DFT results

DFT (r2SCAN) predicts that tetragonal YRhB<sub>4</sub> (I4/mmm) has a spectral reflectance R(λ) at 450 nm of 42 %, a spectral reflectance R(λ) at 550 nm of 48 %, a spectral reflectance R(λ) at 633 nm of 50 % and a spectral reflectance R(λ) at 650 nm of 49 %.
DFT (r2SCAN) gives orthorhombic YIrAl<sub>4</sub> (Pmma) a spectral reflectance R(λ) at 450 nm of 55 %, a spectral reflectance R(λ) at 550 nm of 60 %, a spectral reflectance R(λ) at 633 nm of 60 % and a spectral reflectance R(λ) at 650 nm of 60 %.
DFT (r2SCAN) gives orthorhombic La<sub>2</sub>Pd<sub>2</sub>Ga (Immm) a spectral reflectance R(λ) at 450 nm of 42 %, a spectral reflectance R(λ) at 550 nm of 55 %, a spectral reflectance R(λ) at 633 nm of 57 % and a spectral reflectance R(λ) at 650 nm of 57 %.
DFT (r2SCAN) predicts that Ba2Au2Ge (C2/m) has a spectral reflectance R(λ) at 450 nm of 36 %, a spectral reflectance R(λ) at 550 nm of 49 %, a spectral reflectance R(λ) at 633 nm of 52 % and a spectral reflectance R(λ) at 650 nm of 52 %.
DFT (r2SCAN) predicts that Sc2RuIn (P4/mmm) has a spectral reflectance R(λ) at 450 nm of 47 %, a spectral reflectance R(λ) at 550 nm of 49 %, a spectral reflectance R(λ) at 633 nm of 54 % and a spectral reflectance R(λ) at 650 nm of 55 %.
DFT (r2SCAN) gives BaAg2In3 (Cmcm) a spectral reflectance R(λ) at 450 nm of 64 %, a spectral reflectance R(λ) at 550 nm of 62 %, a spectral reflectance R(λ) at 633 nm of 62 % and a spectral reflectance R(λ) at 650 nm of 62 %.
DFT (r2SCAN) predicts that tetragonal LaAgGa<sub>2</sub>Al<sub>4</sub> (P4/mmm) has a spectral reflectance R(λ) at 450 nm of 56 %, a spectral reflectance R(λ) at 550 nm of 53 %, a spectral reflectance R(λ) at 633 nm of 53 % and a spectral reflectance R(λ) at 650 nm of 54 %.
DFT (r2SCAN) gives triclinic Pt<sub>5</sub>Ge (P-1) a spectral reflectance R(λ) at 450 nm of 56 %, a spectral reflectance R(λ) at 550 nm of 61 %, a spectral reflectance R(λ) at 633 nm of 65 % and a spectral reflectance R(λ) at 650 nm of 66 %.
DFT (r2SCAN) predicts that tetragonal FeZn<sub>2</sub>Al (I4/mmm) has a spectral reflectance R(λ) at 450 nm of 62 %, a spectral reflectance R(λ) at 550 nm of 55 %, a spectral reflectance R(λ) at 633 nm of 53 % and a spectral reflectance R(λ) at 650 nm of 53 %.
DFT (r2SCAN) gives tetragonal HfRhPdGa (I-4m2) a spectral reflectance R(λ) at 450 nm of 51 %, a spectral reflectance R(λ) at 550 nm of 54 %, a spectral reflectance R(λ) at 633 nm of 50 % and a spectral reflectance R(λ) at 650 nm of 50 %.
DFT (r2SCAN) predicts that Cu2 Ho1 Si2 (I4/mmm) has a spectral reflectance R(λ) at 450 nm of 48 %, a spectral reflectance R(λ) at 550 nm of 46 %, a spectral reflectance R(λ) at 633 nm of 54 % and a spectral reflectance R(λ) at 650 nm of 54 %.
DFT (r2SCAN) predicts that Ti2AlSb3 (P-4m2) has a spectral reflectance R(λ) at 450 nm of 52 %, a spectral reflectance R(λ) at 550 nm of 49 %, a spectral reflectance R(λ) at 633 nm of 51 % and a spectral reflectance R(λ) at 650 nm of 52 %.
DFT (r2SCAN) gives MgCuAl3 (Pnma) a spectral reflectance R(λ) at 450 nm of 77 %, a spectral reflectance R(λ) at 550 nm of 73 %, a spectral reflectance R(λ) at 633 nm of 72 % and a spectral reflectance R(λ) at 650 nm of 72 %.
DFT (r2SCAN) gives tetragonal MgZr<sub>4</sub>Rh<sub>5</sub> (P4/mmm) a spectral reflectance R(λ) at 450 nm of 38 %, a spectral reflectance R(λ) at 550 nm of 41 %, a spectral reflectance R(λ) at 633 nm of 50 % and a spectral reflectance R(λ) at 650 nm of 52 %.
DFT (r2SCAN) predicts that tetragonal Mn<sub>7</sub>ZnN<sub>2</sub> (P4/mmm) has a spectral reflectance R(λ) at 450 nm of 47 %, a spectral reflectance R(λ) at 550 nm of 49 %, a spectral reflectance R(λ) at 633 nm of 50 % and a spectral reflectance R(λ) at 650 nm of 51 %.
DFT (r2SCAN) predicts that cubic V<sub>6</sub>MnSi (Pm-3) has a spectral reflectance R(λ) at 450 nm of 57 %, a spectral reflectance R(λ) at 550 nm of 63 %, a spectral reflectance R(λ) at 633 nm of 64 % and a spectral reflectance R(λ) at 650 nm of 65 %.